r²SCAN predicts that a (100)-oriented surface of PdHf4Zr3O16 (palladium hafnium zirconium oxide) (P1) has a surface energy σ of 1.22 J m-2. r²SCAN gives a (100)-oriented surface of LuCuS2 (lutetium copper sulfide) (Pnma) a surface energy σ of 0.67 J m-2.